Calculated properties

crystal & symmetry & case & theory & remark & result \\
\hline
Zr$_{2}$CuZn$_{6}$ & P$\bar{3}$m1, trigonal & (10$\bar{1}$0) surface, 9.3-Å-thick slab & GGA-PBEsol & - & computed energy band gap 0.00 eV \\
Ce$_{2}$Si$_{7}$ & Cmmm, orthorhombic & point defect Sn$_\text{Si}$ (4-fold site), 1 out of 28 & SCAN & doubtful: it includes the strain energy of another functional's geometry & substitution energy 0.77 eV \\